Q: What does HSE06-D3(BJ)//r2SCAN+rVV10 give for the etch step (*Si)SiF3 + HCl(g) → *SiH + SiClF3(g) (HCl breaking the last Si-Si back bond; once the site has reacted with 2 F2) on (2×1) Si(100) with one fluorine atom chemisorbed on each atom of the surface dimers (lateral cell size: 1.18 nm²) (remark: its k-points omit Γ, so the gap may be too wide)?
A: The calculated electronic band gap of the thin slab prior to the step, with surface states included is 2.08 eV, the E_HOMO − E_vac of the slab before reaction is -7.27 eV, the E_LUMO (slab, before reaction, vs. vacuum) is -5.18 eV and the calculated energy gap Eg of the thin slab with its surface states at the transition state is 2.02 eV.

Task: estimate the HSE06-D3(BJ)//r2SCAN+rVV10 result for the etch step (*O)2TiF2 + HF(g) + H2O(g) → (*O)TiF3 + *OH + H2O(g) (HF breaking the Ti-O back bond, with H2O as the proton's relay; once the site has reacted with 1 HF; Ti in place of the reacting Si atom; the site also has a dative bond to *OH) on single-silanol-terminated (101) surface of α-cristobalite SiO2 with a hydroxyl density of 4.9 nm⁻² (lateral cell size: 1.63 nm²).
Answer: calculated electronic band gap of the thin slab prior to the step, with surface states included 6.01 eV, E_HOMO − E_vac of the slab before reaction -9.25 eV, E_LUMO (slab, before reaction, vs. vacuum) -3.23 eV, calculated post-step slab gap (thin slab, incl. surface states, free of gaseous products) 5.19 eV, vacuum-aligned highest occupied level of the product slab, free of gaseous products -8.96 eV and lowest unoccupied energy level of the slab relative to vacuum after the reaction step and removal of any gaseous product -3.77 eV